DFT results

* Ba₅Os₂O₉Br₂ in P6₃/mmc, no. 194: r2SCAN E_above_hull 0.0 meV atom⁻¹, crystal binding energy relative to isolated atoms 5.39 eV atom⁻¹, mass density 5.92 g/cm^3, formation enthalpy with spin-orbit coupling -2.356 eV atom⁻¹
* Nb₅Ni₄As₄ in I4/m, no. 87: r2SCAN size of the As NMR quadrupolar coupling CQ 20.0 MHz, position of the highest-frequency peak in the arsenic NQR spectrum 11.0 MHz
* MnSi4P4 in P1: HSE06 theoretical electronic band gap 0.0 eV
* MgIr3Al2 in P4/mmm: r2SCAN (remark: metallic, and in good metals electrons carry most of the heat) K/G 1.66, longitudinal speed of sound 5.39 km s⁻¹, S-wave velocity VS 3.12 km s⁻¹, vm 3.46 km s⁻¹, Debye temperature (ΘD) 429 K, lower limit of lattice thermal conductivity 1.1 W/(m·K)
* C₁₇H₂₃NO₄ in P1, no. 1: r2SCAN+rVV10 splitting of the top two valence bands 0.25 eV
* Ni₂Pt₃Ag in P-3m1, no. 164: r2SCAN plasma frequency 6.70 eV, root-mean-square Fermi velocity 6.24 ×10⁵ m/s, interconnect figure of merit ρλ 7.93 ×10⁻¹⁶ Ω m², plasma frequency along the direction where it is lowest 4.83 eV, plasma frequency along the direction where it is highest 7.46 eV, product of bulk resistivity and mean free path (ρ0λ) along the optimal axis 6.65 ×10⁻¹⁶ Ω m²
* Cd4ZnTe5 in R3m: r2SCAN+rVV10 shifted to the HSE06 gap ordinary refractive index at 589 nm 2.98, refractive index along the c axis at 589 nm 3.02
* Pd₄PtIn₅ in P4/mmm, no. 123: r2SCAN incompressibility 139 GPa
* Ba₃In₉Sn₂ in Immm, no. 71: r2SCAN nearest-neighbour spacing d(In–In) 2.91 Å, shortest In–Sn distance 3.02 Å, shortest Ba–In distance 3.66 Å
* LiAg₂CuBr₄ in Pmn2₁, no. 31: r2SCAN+rVV10 m*_DOS (electrons) 0.28 m_0, effective conduction band density of states (300 K) 3.8e+18 cm⁻³, energy separation to the next conduction band 1.80 eV, hole effective mass 4.4 m_0, density-of-states mass md* for holes 5.4 m_0, effective density of states in the valence band at 300 K 3.1e+20 cm⁻³
* TiV₂Rh₉ in P4/mmm, no. 123: r2SCAN R(450 nm) 75 %, R(550 nm) 76 %, R(633 nm) 71 %, R(650 nm) 70 %
* LaC in C2/m, no. 12: r2SCAN+rVV10 5d-projected local density of states at the Fermi level per eV per lanthanum atom 0.55, 4f-projected local density of states at the Fermi level per eV per lanthanum atom 0.076, 2p-projected local density of states at the Fermi level per eV per carbon atom 0.22
* CsSbH₂Br₈ in P-1, no. 2: r2SCAN+rVV10 splitting of the top two valence bands 0.05 eV
* Sc₆As₂TeSe₃ in C2/m, no. 12: r2SCAN incompressibility 81 GPa
* SrAu₆In₂Al₂ in C2/m, no. 12: r2SCAN imaginary part of the interband dielectric function at 0.5 eV 97, imaginary part of the interband dielectric function at 0.75 eV 65, imaginary part of the interband dielectric function at 1 eV 41, imaginary part of the interband dielectric function at 1.25 eV 37, imaginary part of the interband dielectric function at 1.5 eV 29, imaginary part of the interband dielectric function at 2 eV 19
* LiCe₂HfS₅ in Cmc2₁, no. 36: r2SCAN size of the Hf NMR quadrupolar coupling CQ 1147 MHz, position of the highest-frequency peak in the hafnium NQR spectrum 246 MHz
* K3Fe(PO4)2 in P-3m1: r2SCAN+U Curie–Weiss temperature -46 K
* Ca₃GaGe₂ in Pnma, no. 62: r2SCAN plasma frequency 1.75 eV, root-mean-square Fermi velocity 2.41 ×10⁵ m/s, interconnect figure of merit ρλ 42.0 ×10⁻¹⁶ Ω m², plasma frequency along the direction where it is lowest 0.88 eV, plasma frequency along the direction where it is highest 2.59 eV, product of bulk resistivity and mean free path (ρ0λ) along the optimal axis 21.1 ×10⁻¹⁶ Ω m²
* Rb₂CaSn₂S₄ in C2/m, no. 12: r2SCAN+rVV10 mean atoms-in-molecules (AIM) charge on Rb 0.81 e, mean atoms-in-molecules (AIM) charge on Ca 1.51 e, mean atoms-in-molecules (AIM) charge on Sn 0.85 e, mean atoms-in-molecules (AIM) charge on S -1.21 e
* La₃Ir₃Ga₂ in Cmcm, no. 63, 193Ir nuclear gamma resonance (NGR) spectrum: r2SCAN average Mössbauer isomer shift (IS) referenced to iridium metal 1.51 mm/s
* Ba₅Se₄S in Immm, no. 71: r2SCAN + SOC valence-band spin splitting Δv 0.00 meV, valence-band spin-splitting coefficient α 0.00 eV Å, magnitude of the conduction-band spin splitting 0.00 meV, spin-splitting strength α in the conduction band 0.00 eV Å
* Ba₄Pd₂Au in I-42d, no. 122: r2SCAN mean imaginary dielectric constant ε₂ due to interband transitions at wavelengths of 800 to 2500 nm 25
* Sc₈Te in I4/mmm, no. 139: r2SCAN E_f -0.2 eV atom⁻¹
* K₂Al₂O(OH)₆ in Aea2, no. 41: r2SCAN single-crystal elastic constant C44 14.1 GPa, single-crystal elastic constant C55 11.4 GPa, single-crystal elastic constant C66 8.6 GPa
* NbNi₆Cu₅ in P2/m, no. 10: r2SCAN R(450 nm) 58 %, R(550 nm) 65 %, R(633 nm) 67 %, R(650 nm) 68 %
* ScRh2B2 in I4/mmm: r2SCAN real part of the dielectric constant at a wavelength of 633 nm 2.1, imaginary permittivity ε″ at 633 nm 23
* Y4Co2Zn3 in P2/m: r2SCAN mean atoms-in-molecules (AIM) charge on Y 1.46 e, mean atoms-in-molecules (AIM) charge on Co -1.20 e, mean atoms-in-molecules (AIM) charge on Zn -1.14 e
* La6C2NF3 in C2/m: r2SCAN N(EF) 0.36 per eV per atom
* SrCd₃Ti₄O₁₂ in Im-3, no. 204: r2SCAN shortest Ti–O distance 1.97 Å, shortest Cd–O distance 2.26 Å, shortest Sr–O distance 2.70 Å
* potassium nickel trichloride (KNiCl₃) in P6₃cm, no. 185: r2SCAN+U shifted to the HSE06 gap long-wavelength refractive index 1.73, ion-clamped dielectric constant 3.01, refractive index at 589 nm 1.76, long-wavelength refractive-index anisotropy 0.039, birefringence at a wavelength of 589 nm 0.043, reciprocal dispersive power 35
* HfZnAl in Imma, no. 74: r2SCAN single-crystal elastic constant C44 84.7 GPa, single-crystal elastic constant C55 91.3 GPa, single-crystal elastic constant C66 99.4 GPa
* KNaZnP2O7 in P21/c: r2SCAN splitting of the top two valence bands 0.00 eV